{"compound": "5-layer stack of MoS2 in AbA BcB CbC BcB AbA stacking", "system": "stacking order: bottom → top, anions: uppercase", "method": "r2SCAN+rVV10", "remark": "not checked against measurements", "average electrostatic potential at the atoms of layer 2 relative to those of layer 1 (layers numbered from the bottom) [mV]": -47.4, "number of electrons transferred per unit area from layer 1 to layer 2 above it [×10¹² cm⁻²]": 1.70, "average electrostatic potential at the atoms of layer 3 relative to those of layer 2 (layers numbered from the bottom) [mV]": -0.9, "number of electrons transferred per unit area from layer 2 to layer 3 above it [×10¹² cm⁻²]": -0.02, "average electrostatic potential at the atoms of layer 4 relative to those of layer 3 (layers numbered from the bottom) [mV]": 0.9, "number of electrons transferred per unit area from layer 3 to layer 4 above it [×10¹² cm⁻²]": 0.02}